- AlAs0.75Sb0.25/AlAs0.5Sb0.5 on AlAs0.5Sb0.5(001): HSE06+SOC conduction-band offset (AlAs$_{0.5}$Sb$_{0.5}$ minus AlAs$_{0.75}$Sb$_{0.25}$) 0.202 eV, valence-band offset (AlAs$_{0.75}$Sb$_{0.25}$ minus AlAs$_{0.5}$Sb$_{0.5}$) -0.0961 eV, calculated bandgap of AlAs$_{0.75}$Sb$_{0.25}$ 1.46 eV, calculated bandgap of AlAs$_{0.5}$Sb$_{0.5}$ 1.57 eV
- InAs/In$_{0.5}$Al$_{0.5}$As$_{0.75}$Sb$_{0.25}$ interface on a (001) InAs$_{0.5}$P$_{0.5}$ substrate: HSE06+SOC conduction-band offset (In$_{0.5}$Al$_{0.5}$As$_{0.75}$Sb$_{0.25}$ minus InAs) 0.718 eV, valence-band offset (InAs minus In$_{0.5}$Al$_{0.5}$As$_{0.75}$Sb$_{0.25}$) 0.0587 eV, calculated bandgap of InAs 0.315 eV, calculated bandgap of In$_{0.5}$Al$_{0.5}$As$_{0.75}$Sb$_{0.25}$ 1.09 eV
- In$_{0.5}$Ga$_{0.5}$As$_{0.9375}$Sb$_{0.0625}$/Al$_{0.5}$Ga$_{0.5}$As$_{0.375}$Sb$_{0.625}$ interface on a (001) InP substrate: HSE06+SOC conduction-band offset (Al$_{0.5}$Ga$_{0.5}$As$_{0.375}$Sb$_{0.625}$ minus In$_{0.5}$Ga$_{0.5}$As$_{0.9375}$Sb$_{0.0625}$) 1.02 eV, valence-band offset (In$_{0.5}$Ga$_{0.5}$As$_{0.9375}$Sb$_{0.0625}$ minus Al$_{0.5}$Ga$_{0.5}$As$_{0.375}$Sb$_{0.625}$) -0.236 eV, calculated bandgap of In$_{0.5}$Ga$_{0.5}$As$_{0.9375}$Sb$_{0.0625}$ 0.562 eV, calculated bandgap of Al$_{0.5}$Ga$_{0.5}$As$_{0.375}$Sb$_{0.625}$ 1.34 eV
- In$_{0.5}$Ga$_{0.5}$As$_{0.0625}$Sb$_{0.9375}$/In$_{0.4375}$Al$_{0.5625}$As$_{0.6875}$Sb$_{0.3125}$ interface on a (001) In$_{0.125}$Al$_{0.875}$Sb substrate: HSE06+SOC conduction-band offset (In$_{0.4375}$Al$_{0.5625}$As$_{0.6875}$Sb$_{0.3125}$ minus In$_{0.5}$Ga$_{0.5}$As$_{0.0625}$Sb$_{0.9375}$) 0.111 eV, valence-band offset (In$_{0.5}$Ga$_{0.5}$As$_{0.0625}$Sb$_{0.9375}$ minus In$_{0.4375}$Al$_{0.5625}$As$_{0.6875}$Sb$_{0.3125}$) 0.448 eV, calculated bandgap of In$_{0.5}$Ga$_{0.5}$As$_{0.0625}$Sb$_{0.9375}$ 0.239 eV, calculated bandgap of In$_{0.4375}$Al$_{0.5625}$As$_{0.6875}$Sb$_{0.3125}$ 0.799 eV
- Si0.96875Ge0.03125/Ge on Si0.75Ge0.25(001): HSE06+SOC conduction-band offset (Ge minus Si$_{0.96875}$Ge$_{0.03125}$) 0.527 eV, valence-band offset (Si$_{0.96875}$Ge$_{0.03125}$ minus Ge) -0.914 eV, calculated bandgap of Si$_{0.96875}$Ge$_{0.03125}$ 0.970 eV, calculated bandgap of Ge 0.583 eV
- CdTe/Mg$_{0.9375}$Zn$_{0.0625}$Te interface on a (001) CdTe substrate: HSE06+SOC conduction-band offset (Mg0.9375Zn0.0625Te minus CdTe) 0.936 eV, valence-band offset (CdTe minus Mg0.9375Zn0.0625Te) 0.608 eV, calculated bandgap of CdTe 1.27 eV, calculated bandgap of Mg0.9375Zn0.0625Te 2.81 eV
- Ga$_{0.5}$In$_{0.5}$As/InP$_{0.75}$As$_{0.25}$ interface on a (001) InP substrate: HSE06+SOC conduction-band offset (InP0.75As0.25 minus Ga0.5In0.5As) 0.177 eV, valence-band offset (Ga0.5In0.5As minus InP0.75As0.25) 0.265 eV, calculated bandgap of Ga0.5In0.5As 0.652 eV, calculated bandgap of InP0.75As0.25 1.09 eV
- AgTaO$_{3}$/NaSbO$_{3}$ interface on a (001) SrTiO$_{3}$ substrate: a dielectric-dependent hybrid+SOC (remark: this method failed a lab check: barrier for electrons) conduction-band offset (NaSbO$_{3}$ minus AgTaO$_{3}$) -1.29 eV
- Hg$_{0.375}$Zn$_{0.625}$S$_{0.25}$Te$_{0.75}$/MgS interface on a (110) ZnSe$_{0.55}$Te$_{0.45}$ substrate: HSE06+SOC conduction-band offset (MgS minus Hg$_{0.375}$Zn$_{0.625}$S$_{0.25}$Te$_{0.75}$) 0.732 eV, valence-band offset (Hg$_{0.375}$Zn$_{0.625}$S$_{0.25}$Te$_{0.75}$ minus MgS) 2.33 eV, calculated bandgap of Hg$_{0.375}$Zn$_{0.625}$S$_{0.25}$Te$_{0.75}$ 0.994 eV, calculated bandgap of MgS 4.05 eV
- Ge/Al$_{0.5}$Ga$_{0.5}$As$_{0.6875}$P$_{0.3125}$ interface on a (110) GaAs substrate: HSE06+SOC (remark: this method failed a lab check: barrier for electrons) conduction-band offset (Al$_{0.5}$Ga$_{0.5}$As$_{0.6875}$P$_{0.3125}$ minus Ge) 0.222 eV
- Si0.15625Ge0.84375/Si0.78125Ge0.21875 on Si0.75Ge0.25(001): HSE06+SOC conduction-band offset (Si$_{0.78125}$Ge$_{0.21875}$ minus Si$_{0.15625}$Ge$_{0.84375}$) -0.292 eV, valence-band offset (Si$_{0.15625}$Ge$_{0.84375}$ minus Si$_{0.78125}$Ge$_{0.21875}$) 0.642 eV, calculated bandgap of Si$_{0.15625}$Ge$_{0.84375}$ 0.673 eV, calculated bandgap of Si$_{0.78125}$Ge$_{0.21875}$ 1.02 eV
- GaSb$_{0.625}$As$_{0.375}$/Al$_{0.8125}$In$_{0.1875}$As interface on a (001) In$_{0.215}$Ga$_{0.785}$As substrate: HSE06+SOC conduction-band offset (Al0.8125In0.1875As minus GaSb0.625As0.375) 0.0785 eV, valence-band offset (GaSb0.625As0.375 minus Al0.8125In0.1875As) 1.17 eV, calculated bandgap of GaSb0.625As0.375 0.722 eV, calculated bandgap of Al0.8125In0.1875As 1.97 eV
- Ga$_{0.1875}$In$_{0.8125}$As/In$_{0.125}$Al$_{0.75}$Ga$_{0.125}$As$_{0.4375}$Sb$_{0.5625}$ interface on a (001) In$_{0.75}$Al$_{0.25}$As substrate: HSE06+SOC conduction-band offset (In0.125Al0.75Ga0.125As0.4375Sb0.5625 minus Ga0.1875In0.8125As) 1.18 eV, valence-band offset (Ga0.1875In0.8125As minus In0.125Al0.75Ga0.125As0.4375Sb0.5625) -0.0924 eV, calculated bandgap of Ga0.1875In0.8125As 0.406 eV, calculated bandgap of In$_{0.125}$Al$_{0.75}$Ga$_{0.125}$As$_{0.4375}$Sb$_{0.5625}$ 1.49 eV
- Ga$_{0.1875}$In$_{0.8125}$As/In$_{0.5}$Al$_{0.375}$Ga$_{0.125}$As$_{0.875}$P$_{0.125}$ interface on a (001) InP substrate: HSE06+SOC conduction-band offset (In0.5Al0.375Ga0.125As0.875P0.125 minus Ga0.1875In0.8125As) 0.533 eV, valence-band offset (Ga0.1875In0.8125As minus In0.5Al0.375Ga0.125As0.875P0.125) 0.310 eV, calculated bandgap of Ga0.1875In0.8125As 0.421 eV, calculated bandgap of In$_{0.5}$Al$_{0.375}$Ga$_{0.125}$As$_{0.875}$P$_{0.125}$ 1.27 eV
- Cd$_{0.9375}$Zn$_{0.0625}$Se/MgSe interface on a (001) MgSe$_{0.6875}$Te$_{0.3125}$ substrate: HSE06+SOC conduction-band offset (MgSe minus Cd0.9375Zn0.0625Se) 1.24 eV, valence-band offset (Cd0.9375Zn0.0625Se minus MgSe) 0.729 eV, calculated bandgap of Cd0.9375Zn0.0625Se 1.41 eV, calculated bandgap of MgSe 3.38 eV
- GaSb$_{0.6875}$As$_{0.3125}$/Al$_{0.6875}$In$_{0.3125}$As interface on a (001) In$_{0.25}$Al$_{0.75}$As substrate: HSE06+SOC conduction-band offset (Al0.6875In0.3125As minus GaSb0.6875As0.3125) 0.120 eV, valence-band offset (GaSb0.6875As0.3125 minus Al0.6875In0.3125As) 1.06 eV, calculated bandgap of GaSb0.6875As0.3125 0.720 eV, calculated bandgap of Al0.6875In0.3125As 1.90 eV